First-principles data

Q: What does r2SCAN give for orthorhombic CaAl2HfO6 (calcium aluminum hafnium oxide) (Pbcn, No. 60)?
A: The volume is 12.4 Å³/atom.